Within HISS, a vacant N site near the interface of Si3N4 on both polar faces of GaN (1.4 Å into the GaN from interface 1 (Ga-face (0001) GaN against Si3N4), site bonded to 4 Ga) (remark: one site in one model; a lower state of another sort isn't counted; the same calculation in HSE06 missed its lab check) is found to have an E(0/-1) − E_V, with E_V of GaN of 3.72 eV.
Within r2SCAN+rVV10 on rescaled r2SCAN geometries, Cl trapped at a vacancy of B in TaB2 (space group P6/mmm) (Cl next to 1 B, including the vacancy's formation, Cl taken from HCl with release of H2, removed B referred to the pure element) (remark: not checked against measurements; the real crystal is probably full of vacancies, unlike this ideal one) is found to have an E_sol (no ZPE) of 8.98 eV and a zero-point-corrected dissolution energy (zero-point term from r²SCAN) of 8.99 eV.
Within PBEsol, perovskite SrZrO3 with 1 C for Zr in 8 formula units (stress-free, space group P1, pseudocubic axes a ≤ b ≤ c) (remark: not checked against measurements) is found to have a lattice constant a of 4.080 Å, a cell parameter along the b axis of 4.081 Å, a c-axis length of 4.099 Å, a unit-cell volume per formula unit (V/Z) of 68.22 Å³, a ⟨B–X–B⟩ angle (B = octahedral cation, X = bridging anion) of 153.3 deg and a maximum deviation of the cell angles from 90° of 1.2 deg.
Within LAK on r2SCAN geometries, an O atom (neighbours Ga at 1.83 Å (which has 4 O), Ga at 1.92 Å (4 O), Ga at 1.96 Å (3 O); 3.3 Å from the defect) at an O vacancy (charge 0; the missing O was bonded to 3 In and 1 Ga; nearest metals Ga at 1.6 Å, In at 2.1 Å, In at 2.6 Å, In at 2.6 Å and Ga at 3.6 Å) in a-In-Ga-O (cation ratio In:Ga = 1:1) (remark: such values missed their lab check; a learned potential made the glass) is found to have a ¹⁷O quadrupolar coupling constant C_Q of 6.51 MHz and an electric field gradient asymmetry parameter of 0.20.